Computed values

Compound	Case	Functional	Remark	pre-reaction adsorption energy (negative = energetically favorable) [eV]	Overall reaction energy ΔE (isolated reactants → isolated products) [eV]	Reaction energy at the best site found, after byproduct desorption and relative to the separated reactants [eV]	Relative energy of the adsorbed product state before desorption (separated reactants = 0) [eV]	Energy of desorption of the volatile reaction product [eV]
α-cristobalite SiO2(101) surface with 4.9 NH2/nm²	reaction N-H* + BCl3 → N-BCl2* + HCl (first ligand exchange), lateral cell size 1.63 nm²	r2SCAN+rVV10	not checked against measurements; the surface is metastable, as it has a lower form	-1.60	-0.59	-0.67	-1.18	0.59